{"compound": "the aqueous cleavage of the Si-O bond of Si((CH2)3NH2)(OH)2-OSiH3 (a cluster model of a low-k film or a silane's monolayer) by water", "system": "3 further explicit waters, in pure water, associative path", "method": "ωB97M-V/SMD//B3LYP-D4", "remark": "this method missed its lab check", "gas-phase electronic part of the Gibbs energy barrier at 25 °C [kJ/mol]": -29.3, "continuum solvation part of the Gibbs energy barrier at 25 °C [kJ/mol]": 32.2, "zero-point part of the Gibbs energy barrier at 25 °C [kJ/mol]": 12.5, "thermal enthalpy part of the Gibbs energy barrier at 25 °C [kJ/mol]": -2.2, "entropic (-TΔS) part of the Gibbs energy barrier at 25 °C [kJ/mol]": 51.4}
{"compound": "H₃O⁺-mediated Ga–P bond hydrolysis in Ga(OH)₂(H₂O)–PH₂ (GaP cluster model) in aqueous solution", "system": "no further explicit waters, etchant at 1 mol/L, hydrolysis", "method": "ωB97M-V/SMD//B3LYP-D4", "remark": "this method missed its lab check; the metal has fewer neighbors than in many solids, so may react far more easily than its film; the metal may hold too few waters; with so few waters the separated reactants lie too high, so the etchant seems too reactive; ωB97M-V's barriers on metals are below measured ones", "gas-phase electronic part of the Gibbs energy barrier at 25 °C [kJ/mol]": 80.7, "continuum solvation part of the Gibbs energy barrier at 25 °C [kJ/mol]": 14.5, "zero-point part of the Gibbs energy barrier at 25 °C [kJ/mol]": -13.3, "thermal enthalpy part of the Gibbs energy barrier at 25 °C [kJ/mol]": -2.4, "entropic (-TΔS) part of the Gibbs energy barrier at 25 °C [kJ/mol]": 5.0}
{"compound": "aqueous cleavage of the In-O bond of In(OH)2(H2O)-OZn(OH)(H2O)2 (a cluster model of an oxide of In, Ga, Zn or Sn, such as IGZO or ITO) by H2O2 (keeping its O-O bond)", "system": "3 further explicit waters, etchant at 1 mol/L, a path on which the metal first binds the new group", "method": "ωB97M-V/SMD//B3LYP-D4", "remark": "this method missed its lab check; the metal has fewer neighbors than in many solids, so may react far more easily than its film; the metal may hold too few waters; ωB97M-V's barriers on metals are below measured ones; forms with a further bridge, which can be much lower, were left out", "gas-phase electronic part of the Gibbs energy barrier at 25 °C [kJ/mol]": 48.2, "continuum solvation part of the Gibbs energy barrier at 25 °C [kJ/mol]": -1.4, "zero-point part of the Gibbs energy barrier at 25 °C [kJ/mol]": -3.0, "thermal enthalpy part of the Gibbs energy barrier at 25 °C [kJ/mol]": -0.2, "entropic (-TΔS) part of the Gibbs energy barrier at 25 °C [kJ/mol]": -0.7}
{"compound": "In–Sb hydrolysis (cluster: InCl₂(H₂O)-SbH₂, model for: InSb, reagent and solvent: water)", "system": "3 further explicit waters, in pure water, hydrolysis", "method": "ωB97M-V/SMD//B3LYP-D4", "remark": "this method missed its lab check; the metal has fewer neighbors than in many solids, so may react far more easily than its film; the metal may hold too few waters; ωB97M-V's barriers on metals are below measured ones", "gas-phase electronic part of the Gibbs energy barrier at 25 °C [kJ/mol]": 68.9, "continuum solvation part of the Gibbs energy barrier at 25 °C [kJ/mol]": 14.2, "zero-point part of the Gibbs energy barrier at 25 °C [kJ/mol]": -7.4, "thermal enthalpy part of the Gibbs energy barrier at 25 °C [kJ/mol]": -2.0, "entropic (-TΔS) part of the Gibbs energy barrier at 25 °C [kJ/mol]": 49.5}
{"compound": "breaking of the Si-N bond of the SiN_x model cluster Si(OH)F₂-NHSiH₃ by the HF/H₃O⁺ pair in water", "system": "3 further explicit waters, etchant at 1 mol/L, its parts already together, associative path", "method": "ωB97M-V/SMD//B3LYP-D4", "remark": "this method missed its lab check; ωB97M-V's Si-N barriers are far below those from measured etch rates", "gas-phase electronic part of the Gibbs energy barrier at 25 °C [kJ/mol]": 4.4, "continuum solvation part of the Gibbs energy barrier at 25 °C [kJ/mol]": -15.2, "zero-point part of the Gibbs energy barrier at 25 °C [kJ/mol]": 7.1, "thermal enthalpy part of the Gibbs energy barrier at 25 °C [kJ/mol]": 1.7, "entropic (-TΔS) part of the Gibbs energy barrier at 25 °C [kJ/mol]": 49.0}
{"compound": "aqueous cleavage of the Si-N bond of Si(SiH3)(NH2)2-NHSiH3 (a cluster model of silicon-rich nitride) by HF", "system": "3 further explicit waters, etchant at 1 mol/L, associative path", "method": "ωB97M-V/SMD//B3LYP-D4", "remark": "this method missed its lab check; probably overstates the barrier, as another protonated group would leave first; ωB97M-V's Si-N barriers are far below those from measured etch rates", "gas-phase electronic part of the Gibbs energy barrier at 25 °C [kJ/mol]": 48.2, "continuum solvation part of the Gibbs energy barrier at 25 °C [kJ/mol]": 17.9, "zero-point part of the Gibbs energy barrier at 25 °C [kJ/mol]": 1.2, "thermal enthalpy part of the Gibbs energy barrier at 25 °C [kJ/mol]": -4.4, "entropic (-TΔS) part of the Gibbs energy barrier at 25 °C [kJ/mol]": 9.6}
{"compound": "aqueous Si-Ge scission with OH⁻ as the etching species (Si(GeH₃)F₂-GeH₃ cluster for SiGe)", "system": "3 further explicit waters, etchant at 1 mol/L, associative path", "method": "ωB97M-V/SMD//B3LYP-D4", "remark": "this method missed its lab check; rough, as its top isn't a saddle; ωB97M-V's barriers for Ge and SiGe are far above those from measured etch rates", "gas-phase electronic part of the Gibbs energy barrier at 25 °C [kJ/mol]": -31.6, "continuum solvation part of the Gibbs energy barrier at 25 °C [kJ/mol]": 7.1, "zero-point part of the Gibbs energy barrier at 25 °C [kJ/mol]": 9.2, "thermal enthalpy part of the Gibbs energy barrier at 25 °C [kJ/mol]": -0.4, "entropic (-TΔS) part of the Gibbs energy barrier at 25 °C [kJ/mol]": 54.9}
{"compound": "H₂PO₄⁻-mediated Si–N bond breaking in the Si(OH)₃-NHSiH₃ cluster model of silicon nitride in water", "system": "3 further explicit waters, etchant at 1 mol/L, associative path", "method": "ωB97M-V/SMD//B3LYP-D4", "remark": "this method missed its lab check; ωB97M-V's Si-N barriers are far below those from measured etch rates", "gas-phase electronic part of the Gibbs energy barrier at 25 °C [kJ/mol]": -57.9, "continuum solvation part of the Gibbs energy barrier at 25 °C [kJ/mol]": 51.3, "zero-point part of the Gibbs energy barrier at 25 °C [kJ/mol]": 12.0, "thermal enthalpy part of the Gibbs energy barrier at 25 °C [kJ/mol]": -2.0, "entropic (-TΔS) part of the Gibbs energy barrier at 25 °C [kJ/mol]": 57.5}
{"compound": "scission by aqueous OH⁻ of the Zr–N bond in a Zr(OH)₃-NHZr(OH)₃ cluster modeling the oxidized surface of zirconium nitride", "system": "3 further explicit waters, etchant at 1 mol/L, hydrolysis", "method": "ωB97M-V/SMD//B3LYP-D4", "remark": "this method missed its lab check; rough, as its top isn't a saddle; the metal has fewer neighbors than in many solids, so may react far more easily than its film; the metal may hold too few waters; ωB97M-V's barriers on metals are below measured ones; forms with a further bridge, which can be much lower, were left out", "gas-phase electronic part of the Gibbs energy barrier at 25 °C [kJ/mol]": 53.0, "continuum solvation part of the Gibbs energy barrier at 25 °C [kJ/mol]": 2.0, "zero-point part of the Gibbs energy barrier at 25 °C [kJ/mol]": -7.9, "thermal enthalpy part of the Gibbs energy barrier at 25 °C [kJ/mol]": 0.8, "entropic (-TΔS) part of the Gibbs energy barrier at 25 °C [kJ/mol]": -3.1}
{"compound": "the aqueous cleavage of the Si-O bond of Si(OH)2F-OSi(OH)3 (a cluster model of SiO2) by HCl", "system": "3 further explicit waters, etchant at 1 mol/L, its parts already together, associative path", "method": "ωB97M-V/SMD//B3LYP-D4", "remark": "this method missed its lab check", "gas-phase electronic part of the Gibbs energy barrier at 25 °C [kJ/mol]": -29.0, "continuum solvation part of the Gibbs energy barrier at 25 °C [kJ/mol]": 43.9, "zero-point part of the Gibbs energy barrier at 25 °C [kJ/mol]": 11.0, "thermal enthalpy part of the Gibbs energy barrier at 25 °C [kJ/mol]": 0.0, "entropic (-TΔS) part of the Gibbs energy barrier at 25 °C [kJ/mol]": 54.3}
{"compound": "aqueous Al-O scission with HF₂⁻ as the etching species (Al(OH)F(H₂O)-OAl(OH)₂(H₂O) cluster for Al₂O₃)", "system": "3 further explicit waters, etchant at 1 mol/L, a path on which the metal first binds the new group", "method": "ωB97M-V/SMD//B3LYP-D4", "remark": "this method missed its lab check; the metal has fewer neighbors than in many solids, so may react far more easily than its film; the metal may hold too few waters; ωB97M-V's barriers on metals are below measured ones; forms with a further bridge, which can be much lower, were left out", "gas-phase electronic part of the Gibbs energy barrier at 25 °C [kJ/mol]": 9.2, "continuum solvation part of the Gibbs energy barrier at 25 °C [kJ/mol]": 26.2, "zero-point part of the Gibbs energy barrier at 25 °C [kJ/mol]": 1.4, "thermal enthalpy part of the Gibbs energy barrier at 25 °C [kJ/mol]": -3.8, "entropic (-TΔS) part of the Gibbs energy barrier at 25 °C [kJ/mol]": 7.6}
{"compound": "Ge–Si hydrolysis (cluster: GeH(GeH₃)(SiH₃)-SiH₃, model for: SiGe, reagent and solvent: water)", "system": "3 further explicit waters, in pure water, direct path with no adduct", "method": "ωB97M-V/SMD//B3LYP-D4", "remark": "this method missed its lab check; ωB97M-V's barriers for Ge and SiGe are far above those from measured etch rates", "gas-phase electronic part of the Gibbs energy barrier at 25 °C [kJ/mol]": 219.2, "continuum solvation part of the Gibbs energy barrier at 25 °C [kJ/mol]": -63.1, "zero-point part of the Gibbs energy barrier at 25 °C [kJ/mol]": -1.8, "thermal enthalpy part of the Gibbs energy barrier at 25 °C [kJ/mol]": 2.4, "entropic (-TΔS) part of the Gibbs energy barrier at 25 °C [kJ/mol]": 39.5}
{"compound": "HF-aided aqueous reaction of water with the SiO₂ model cluster Si(OSiH₃)F₂-OSiH₃ that breaks the Si–O bond", "system": "3 further explicit waters, etchant at 1 mol/L, associative path", "method": "ωB97M-V/SMD//B3LYP-D4", "remark": "this method missed its lab check", "gas-phase electronic part of the Gibbs energy barrier at 25 °C [kJ/mol]": -2.5, "continuum solvation part of the Gibbs energy barrier at 25 °C [kJ/mol]": -8.9, "zero-point part of the Gibbs energy barrier at 25 °C [kJ/mol]": 7.2, "thermal enthalpy part of the Gibbs energy barrier at 25 °C [kJ/mol]": -4.3, "entropic (-TΔS) part of the Gibbs energy barrier at 25 °C [kJ/mol]": 66.8}
{"compound": "the aqueous cleavage of the Si-Si bond of SiF-Si across the dimer of a nine-atom cage cut from Si(100) and capped with H (a cluster model of silicon) by HF2⁻", "system": "3 further explicit waters, etchant at 1 mol/L, associative path", "method": "ωB97M-V/SMD//B3LYP-D4", "remark": "this method missed its lab check", "gas-phase electronic part of the Gibbs energy barrier at 25 °C [kJ/mol]": -76.1, "continuum solvation part of the Gibbs energy barrier at 25 °C [kJ/mol]": 84.6, "zero-point part of the Gibbs energy barrier at 25 °C [kJ/mol]": -4.5, "thermal enthalpy part of the Gibbs energy barrier at 25 °C [kJ/mol]": 0.6, "entropic (-TΔS) part of the Gibbs energy barrier at 25 °C [kJ/mol]": 53.5}
{"compound": "HF-induced Ge-H cleavage in GeH(GeH₃)F-H (Ge cluster model, aqueous)", "system": "3 further explicit waters, etchant at 1 mol/L, associative path", "method": "ωB97M-V/SMD//B3LYP-D4", "remark": "this method missed its lab check; ωB97M-V's barriers for Ge and SiGe are far above those from measured etch rates", "gas-phase electronic part of the Gibbs energy barrier at 25 °C [kJ/mol]": 107.4, "continuum solvation part of the Gibbs energy barrier at 25 °C [kJ/mol]": -24.7, "zero-point part of the Gibbs energy barrier at 25 °C [kJ/mol]": -5.2, "thermal enthalpy part of the Gibbs energy barrier at 25 °C [kJ/mol]": 2.0, "entropic (-TΔS) part of the Gibbs energy barrier at 25 °C [kJ/mol]": 47.1}
{"compound": "aqueous cleavage of the Si-O bond of Si(OH)-O at a corner of the prism Si6O9, on the edge between its two triangles, whose other corners bear H (a cluster model of SiO2) by water", "system": "3 further explicit waters, in pure water, associative path", "method": "ωB97M-V/SMD//B3LYP-D4", "remark": "this method missed its lab check", "gas-phase electronic part of the Gibbs energy barrier at 25 °C [kJ/mol]": 63.6, "continuum solvation part of the Gibbs energy barrier at 25 °C [kJ/mol]": -16.2, "zero-point part of the Gibbs energy barrier at 25 °C [kJ/mol]": 0.5, "thermal enthalpy part of the Gibbs energy barrier at 25 °C [kJ/mol]": -2.5, "entropic (-TΔS) part of the Gibbs energy barrier at 25 °C [kJ/mol]": 50.9}
{"compound": "the aqueous oxidation of the Si-Si bond of Si(SiH3)(CH3)(OH)-SiH3 (a cluster model of silicon with carbon) by HO2⁻", "system": "3 further explicit waters, etchant at 1 mol/L, multistep oxidation", "method": "ωB97M-V/SMD//B3LYP-D4", "remark": "this method missed its lab check", "gas-phase electronic part of the Gibbs energy barrier at 25 °C [kJ/mol]": 27.8, "continuum solvation part of the Gibbs energy barrier at 25 °C [kJ/mol]": 0.6, "zero-point part of the Gibbs energy barrier at 25 °C [kJ/mol]": 1.1, "thermal enthalpy part of the Gibbs energy barrier at 25 °C [kJ/mol]": -3.0, "entropic (-TΔS) part of the Gibbs energy barrier at 25 °C [kJ/mol]": 9.1}
{"compound": "the aqueous cleavage of the Ta-N bond of TaO(OH)2-NHTaO(OH)2 (a cluster model of the oxidised surface of a nitride of Ta) by H3PO4", "system": "3 further explicit waters, etchant at 1 mol/L, a path on which the metal first binds the new group", "method": "ωB97M-V/SMD//B3LYP-D4", "remark": "this method missed its lab check; the metal has fewer neighbors than in many solids, so may react far more easily than its film; the metal may hold too few waters; ωB97M-V's barriers on metals are below measured ones; forms with a further bridge, which can be much lower, were left out", "gas-phase electronic part of the Gibbs energy barrier at 25 °C [kJ/mol]": 136.4, "continuum solvation part of the Gibbs energy barrier at 25 °C [kJ/mol]": -60.1, "zero-point part of the Gibbs energy barrier at 25 °C [kJ/mol]": -5.1, "thermal enthalpy part of the Gibbs energy barrier at 25 °C [kJ/mol]": 0.7, "entropic (-TΔS) part of the Gibbs energy barrier at 25 °C [kJ/mol]": -2.4}
{"compound": "the aqueous cleavage of the Ga-P bond of GaCl2(H2O)-PH2 (a cluster model of GaP) by OH⁻", "system": "3 further explicit waters, etchant at 1 mol/L, hydrolysis", "method": "ωB97M-V/SMD//B3LYP-D4", "remark": "this method missed its lab check; the metal has fewer neighbors than in many solids, so may react far more easily than its film; the metal may hold too few waters; ωB97M-V's barriers on metals are below measured ones", "gas-phase electronic part of the Gibbs energy barrier at 25 °C [kJ/mol]": 138.6, "continuum solvation part of the Gibbs energy barrier at 25 °C [kJ/mol]": -24.3, "zero-point part of the Gibbs energy barrier at 25 °C [kJ/mol]": -6.9, "thermal enthalpy part of the Gibbs energy barrier at 25 °C [kJ/mol]": -1.3, "entropic (-TΔS) part of the Gibbs energy barrier at 25 °C [kJ/mol]": 1.7}
{"compound": "Si–O bond cleavage in SiF₃-OSi(OH)₂F (a cluster model of SiO₂) by F⁻ in aqueous solution", "system": "3 further explicit waters, etchant at 1 mol/L, associative path", "method": "ωB97M-V/SMD//B3LYP-D4", "remark": "this method missed its lab check", "gas-phase electronic part of the Gibbs energy barrier at 25 °C [kJ/mol]": 80.6, "continuum solvation part of the Gibbs energy barrier at 25 °C [kJ/mol]": -38.1, "zero-point part of the Gibbs energy barrier at 25 °C [kJ/mol]": -6.2, "thermal enthalpy part of the Gibbs energy barrier at 25 °C [kJ/mol]": -6.7, "entropic (-TΔS) part of the Gibbs energy barrier at 25 °C [kJ/mol]": 16.2}
{"compound": "aqueous cleavage of the Zn-O bond of Zn(OH)(H2O)2-OGa(OH)2(H2O) (a cluster model of an oxide of In, Ga, Zn or Sn, such as IGZO or ITO) by water", "system": "3 further explicit waters, in pure water, hydrolysis", "method": "ωB97M-V/SMD//B3LYP-D4", "remark": "this method missed its lab check; the metal has fewer neighbors than in many solids, so may react far more easily than its film; the metal may hold too few waters; ωB97M-V's barriers on metals are below measured ones; forms with a further bridge, which can be much lower, were left out", "gas-phase electronic part of the Gibbs energy barrier at 25 °C [kJ/mol]": 94.0, "continuum solvation part of the Gibbs energy barrier at 25 °C [kJ/mol]": -70.2, "zero-point part of the Gibbs energy barrier at 25 °C [kJ/mol]": 2.5, "thermal enthalpy part of the Gibbs energy barrier at 25 °C [kJ/mol]": -2.2, "entropic (-TΔS) part of the Gibbs energy barrier at 25 °C [kJ/mol]": 5.2}
{"compound": "H₃O⁺-mediated Ga–O bond hydrolysis in Ga(OH)F(H₂O)–OGa(OH)₂(H₂O) (Ga₂O₃ cluster model) in aqueous solution", "system": "3 further explicit waters, etchant at 1 mol/L, hydrolysis", "method": "ωB97M-V/SMD//B3LYP-D4", "remark": "this method missed its lab check; the metal has fewer neighbors than in many solids, so may react far more easily than its film; the metal may hold too few waters; ωB97M-V's barriers on metals are below measured ones; forms with a further bridge, which can be much lower, were left out", "gas-phase electronic part of the Gibbs energy barrier at 25 °C [kJ/mol]": 99.2, "continuum solvation part of the Gibbs energy barrier at 25 °C [kJ/mol]": -55.3, "zero-point part of the Gibbs energy barrier at 25 °C [kJ/mol]": -5.8, "thermal enthalpy part of the Gibbs energy barrier at 25 °C [kJ/mol]": 0.3, "entropic (-TΔS) part of the Gibbs energy barrier at 25 °C [kJ/mol]": -2.1}
{"compound": "the aqueous cleavage of the Zr-O bond of ZrF3-OZr(OH)3 (a cluster model of ZrO2) by HCl", "system": "3 further explicit waters, etchant at 1 mol/L, its parts already together, a path on which the metal first binds the new group", "method": "ωB97M-V/SMD//B3LYP-D4", "remark": "this method missed its lab check; the metal has fewer neighbors than in many solids, so may react far more easily than its film; the metal may hold too few waters; ωB97M-V's barriers on metals are below measured ones; forms with a further bridge, which can be much lower, were left out", "gas-phase electronic part of the Gibbs energy barrier at 25 °C [kJ/mol]": -58.1, "continuum solvation part of the Gibbs energy barrier at 25 °C [kJ/mol]": 124.0, "zero-point part of the Gibbs energy barrier at 25 °C [kJ/mol]": -6.4, "thermal enthalpy part of the Gibbs energy barrier at 25 °C [kJ/mol]": -1.1, "entropic (-TΔS) part of the Gibbs energy barrier at 25 °C [kJ/mol]": 2.4}
{"compound": "aqueous cleavage of the Ge-Si bond of GeH-Si at a corner of a ten-atom cage cut from silicon and capped with H, as on a (111) face, with Si elsewhere (a cluster model of SiGe) by HF2⁻", "system": "3 further explicit waters, etchant at 1 mol/L, direct path with no adduct", "method": "ωB97M-V/SMD//B3LYP-D4", "remark": "this method missed its lab check; ωB97M-V's barriers for Ge and SiGe are far above those from measured etch rates", "gas-phase electronic part of the Gibbs energy barrier at 25 °C [kJ/mol]": 44.0, "continuum solvation part of the Gibbs energy barrier at 25 °C [kJ/mol]": 80.4, "zero-point part of the Gibbs energy barrier at 25 °C [kJ/mol]": -4.7, "thermal enthalpy part of the Gibbs energy barrier at 25 °C [kJ/mol]": 5.2, "entropic (-TΔS) part of the Gibbs energy barrier at 25 °C [kJ/mol]": 43.8}